Calculated properties

SiClI$_{2}$* → SiClI* + I* on Ni/Si-terminated NiSi(111)
functional: RPBE//rev-vdW-DF2
remark: not checked against measurements; the surface itself rearranges; a bond is so stretched that an adsorbate may be little more than its pieces
reaction energy with each species adsorbed separately: -0.73 eV

the reaction HCO* → CH* + O* on Rh(111) precovered with 7.9 O per nm², 1.01 nm² cell
functional: RPBE//rev-vdW-DF2
remark: not checked against measurements; the layer rearranges into a higher form than its reference, and a lower one may exist; the search may have missed a lower arrangement of the layer
reaction energy with each species adsorbed separately: 0.83 eV

MoO$_{2}$Br$_{2}$* dissociation to MoO$_{2}$Br* + Br* on O/Mo(110) with 10.7 O atoms/nm², 1.12 nm² cell
functional: RPBE//rev-vdW-DF2
remark: this method puts whole depositions too far uphill; the layer rearranges into a higher form than its reference, and a lower one may exist; it may split as it lands; the layer has a lower arrangement that the search missed
reaction energy with each species adsorbed separately: -0.59 eV

AlHCl$_{2}$* → AlHCl* + Cl* on Al/Ir-terminated IrAl(110)
functional: RPBE//rev-vdW-DF2
remark: this method puts whole depositions too far uphill; a bond is so stretched that an adsorbate may be little more than its pieces
reaction energy with each species adsorbed separately: 0.33 eV

H-terminated Si(001)-(2×1) except at the reaction site, reaction SiCl2(g) → SiCl2* (addition to dangling bonds; the Si atom bridges the two sites) at the two atoms of one dimer (bare Si and bare Si), 2.36 nm² cell
functional: HSE06-D3(BJ)//r²SCAN+rVV10 with a ωB97M-V cluster correction
remark: not checked against measurements
reaction energy relative to the separated reactants: -2.49 eV

amorphous InGaZnO$_{4}$ film surface with an areal OH density of 6.9/nm², reaction [C6H5N]H* + Hf(NMe2)4 → [C6H5N]Hf(NMe2)3* + HNMe2 (Hf(NMe2)4 = tetrakis(dimethylamido)hafnium) at a full inhibitor layer of aniline (bound by aniline + OH* → C6H6N* + H2O; 4.3 per nm²), 1.16 nm² cell
functional: optB88-vdW//r²SCAN+rVV10
remark: not checked against measurements; one patch of a glass that a learned potential made; the slab has a lower form
ΔE$_{rxn}$ (separated reactants → separated products): 1.90 eV

the reaction SiFI2* → SiI2* + F* on Si-terminated NbSi2(10-12)
functional: rev-vdW-DF2
remark: not checked against measurements; the surface itself rearranges
reaction energy with each species adsorbed separately: 0.10 eV

(111) face of TiN with a complete fluorine adlayer in the bulk-continuation nitrogen sites, reaction F* + SiMe3(NMe2) → NMe2* + SiMe3F (SiMe3(NMe2) = (dimethylamino)trimethylsilane), 0.93 nm² cell
functional: rev-vdW-DF2//r²SCAN+rVV10
remark: not checked against measurements
ΔE$_{rxn}$ (separated reactants → separated products): 0.79 eV

Langmuir–Hinshelwood reaction HI(a) + O(a) → OH(a) + I(a) on the Si-terminated (011) face of PtSi (Miller indices for b < a < c)
functional: RPBE//rev-vdW-DF2
remark: not checked against measurements; the surface itself rearranges
reaction energy with each species adsorbed separately: -2.47 eV

surface reaction CH$_{3}$CHCH* → CH$_{3}$CCH* + H* on the Si-terminated IrSi(011) surface (axes b < a < c)
functional: r²SCAN+rVV10//rev-vdW-DF2
remark: not checked against measurements
reaction energy with each species adsorbed separately: -0.07 eV

reaction Al(C2H5)2(dmap)* → Al(C2H5)2* + dmap* on Al-terminated θ-CuAl2(001), dmap: 1-dimethylamino-2-propoxide
functional: r²SCAN+rVV10//rev-vdW-DF2
remark: this method puts whole depositions too far uphill
reaction energy with each species adsorbed separately: 0.04 eV

NH$_{2}$(a) + O(a) → NH(a) + OH(a) on CsCl-type RuSi(110) (Ru/Si-terminated)
functional: optB88-vdW//rev-vdW-DF2
remark: not checked against measurements
reaction energy with each species adsorbed separately: -0.03 eV

elementary step CH$_{3}$N(CH$_{3}$)CHC* → N(CH$_{3}$)$_{2}$* + CHC* on NiAl(110) with mixed Al/Ni termination
functional: r²SCAN+rVV10//rev-vdW-DF2
remark: not checked against measurements
reaction energy with each species adsorbed separately: 0.52 eV

splitting of surface-bound MoOCl into surface-bound MoCl and one oxygen adatom on the (001) face of beta-Mo$_{2}$N terminated by molybdenum and nitrogen
functional: RPBE//rev-vdW-DF2
remark: this method puts whole depositions too far uphill
reaction energy with each species adsorbed separately: 1.16 eV

β-Si$_{3}$N$_{4}$(0001) with surface group densities of 6.0 nm⁻² (OH) and 6.0 nm⁻² (NH), reaction O-[C4H12NSi]* + MoO2Cl2 → O-MoOCl2(O[C4H12NSi])* at a full inhibitor layer of bis(dimethylamino)dimethylsilane (bound by SiMe2(NMe2)2 + H* → SiC4H12N* + C2H7N; 2.0 per nm²), 1.50 nm² cell
functional: optB88-vdW//r²SCAN+rVV10
remark: not checked against measurements; the slab has a lower form
ΔE$_{r}$ for forming the adsorbed products from the non-interacting reactants: -0.54 eV

clean Ge(111)-(2×2) with adatoms, reaction BH3(g) → BH2* + H* (dissociative adsorption; BH2 goes to the Ge rest atom and H to the Ge adatom) at an adatom and the nearest rest atom (bare Ge and bare Ge), 1.66 nm² cell
functional: r²SCAN+rVV10
remark: not checked against measurements; other bonds change too
reaction energy relative to the separated reactants: -0.66 eV